{"compound": "Zn2SCl2", "space_group": "P-3m1", "method": "TASK", "remark": "doubtful", "mh* (harmonic average over directions) [m₀]": 0.638}
{"compound": "TeSO6", "space_group": "R-3", "method": "TASK", "mh* (harmonic average over directions) [m₀]": 2.375}